Computed values

When a Zn atom (bonded to 5 O at 2.01 to 2.11 Å) in amorphous Ga-Zn-O with Ga:Zn = 1:5 (sample 3, generated by quenching, no defect introduced) is calculated with HSE06 on r²SCAN geometries (remark: such values missed their lab check; a learned potential made the glass), the C_Q(⁶⁷Zn) is 13.8 MHz.
When nitrogen vacancy near the Al2SiO5/GaN(0001) interface (3.5 Å deep in GaN from interface 2, the N-polar (000-1) face of GaN in contact with Al2SiO5, 4-fold Ga coordinated) is calculated with HISS (remark: one site in one model; not converged with the cell's size; an unsure charge correction; the same calculation in HSE06 missed its lab check), the effective U for charge state +2 is -0.24 eV and the effective U for charge state +1 is 2.54 eV.
When an Os-on-Zr substitution (OsZr) in monoclinic zirconia (space group #14) (charge +1, spin 3/2, about C1 symmetry, nucleus: O with 1 Os at 2.03 Å and 3 Zr at 2.19 to 2.35 Å, 2.03 Å from the atom with the most spin) is calculated with r²SCAN on HSE06 geometries, the ¹⁷O quadrupole coupling constant is -3.28 MHz and the Voronoi atomic spin population ρ is 0.104 electrons.
When polar o-HfO2 with 12.5% of the cations replaced by La and 3.12% of the O sites left vacant as compensation ((001) film, +2% biaxial strain, Hf28La4O62 SQS cell, single domain, axis 1 = long axis, axis 3 ∥ P (fluorite reference)) is calculated with r²SCAN+rVV10 (remark: the polar phase is strongly distorted), the e33^clamped-ion is 0.41 C/m², the e33 (internal-strain contribution) is -1.61 C/m² and the C33 at fixed internal atomic coordinates is 406 GPa.